First-principles data

PET-MAD-S 1.6 (machine-learned potential) predicts that NaAlSi (P-6m2) (remark: without LO-TO splitting) has a highest zone-center phonon frequency of 477 cm-1.

r2SCAN gives Mg2Pb3S3Se2 (R-3m) (-2% isotropic strain within the (10-10) plane) (remark: without LO-TO splitting) a highest zone-center phonon frequency of 309 cm-1.

r2SCAN+D3(BJ)-ATM gives CsScS2 (P63/mmc) (at 1.5 gigapascals) (remark: without LO-TO splitting) a highest zone-center phonon frequency of 377 cm-1.

SevenNet-l3i5 (machine-learned potential) predicts that BaPd2Ge (R-3m) (remark: without LO-TO splitting) has a highest zone-center phonon frequency of 183 cm-1.

r2SCAN gives Nb10ReNi (I4/mmm) (remark: without LO-TO splitting) a highest zone-center phonon frequency of 244 cm-1.

rVV10 gives NbSnPt2Se8 (P2/m) (remark: without LO-TO splitting) a highest zone-center phonon frequency of 218 cm-1.

r2SCAN predicts that Pt7Ni (Fm-3m) (remark: without LO-TO splitting) has a highest zone-center phonon frequency of 205 cm-1.

HISS predicts that Sr2AgO4 (I4/mmm) (remark: without LO-TO splitting) has a highest zone-center phonon frequency of 668 cm-1.

r2SCAN+D3(BJ) predicts that MgZnPb2Br8 (C2/m) (-4.5% [010] uniaxial strain, lateral dimensions fixed) (remark: without LO-TO splitting) has a highest zone-center phonon frequency of 247 cm-1.

PBEsol predicts that Ca2Pb3O8 (C2/m) (at 10 gigapascals) (remark: without LO-TO splitting) has a highest zone-center phonon frequency of 590 cm-1.

PET-MAD-S 1.6 (machine-learned potential) predicts that Ta3Mo5 (Fmmm) (remark: without LO-TO splitting) has a highest zone-center phonon frequency of 229 cm-1.

SevenNet-l3i5 (machine-learned potential) predicts that YGa4ScN6 (P3m1) (remark: without LO-TO splitting) has a highest zone-center phonon frequency of 659 cm-1.

PET-OMat-S+D3(BJ) (machine-learned potential) predicts that ordered Ba0.5Ca0.5As (P-6m2) (uniaxial strain ∥ [1-100]: -2%) (remark: without LO-TO splitting) has a highest zone-center phonon frequency of 205 cm-1.

PBEsol predicts that ordered Sr0.5Ca0.5O2 (C2) (-1.5% isotropic strain within the (001) plane) (remark: without LO-TO splitting) has a highest zone-center phonon frequency of 898 cm-1.

optB88-vdW predicts that C2Cl4S2 (P21/c) (remark: without LO-TO splitting) has a highest zone-center phonon frequency of 808 cm-1.

PET-OMAD-S+D3(BJ) (machine-learned potential) gives KCdSb (P63/mmc) (remark: without LO-TO splitting) a highest zone-center phonon frequency of 180 cm-1.

PET-OMAD-S+D3(BJ) (machine-learned potential) predicts that AgH4MoNSe4 (I-4) (in the AgH4MoNS4 lattice) (remark: without LO-TO splitting) has a highest zone-center phonon frequency of 3188 cm-1.

CHGNet 0.3.0 (machine-learned potential) gives YRhIn2 (Cmcm) (+0.8% biaxial strain in the (100) plane) (remark: without LO-TO splitting) a highest zone-center phonon frequency of 125 cm-1.

PBEsol gives K3Sc3Se2STe3 (Cm) (uniaxial strain ∥ [100]: -0.8%) (remark: without LO-TO splitting) a highest zone-center phonon frequency of 273 cm-1.

r2SCAN gives Ta3Nb4 (I4/mmm) (-2.4% biaxial strain in the (001) plane, other dimensions held) (remark: without LO-TO splitting) a highest zone-center phonon frequency of 217 cm-1.

HSE06 predicts that Ta3WCo2 (Fmm2) (+0.75% isotropic strain within the (001) plane) (remark: without LO-TO splitting) has a highest zone-center phonon frequency of 352 cm-1.

r2SCAN gives Ru2FePd5 (I4/mmm) (remark: not the ground state; doubtful; without LO-TO splitting) a highest zone-center phonon frequency of 219 cm-1.

PBEsol gives In3BN2P2 (P-4m2) (-1.5% isotropic strain within the (001) plane) (remark: without LO-TO splitting) a highest zone-center phonon frequency of 646 cm-1.

r2SCAN predicts that CaSrGe (F-43m) (remark: without LO-TO splitting) has a highest zone-center phonon frequency of 160 cm-1.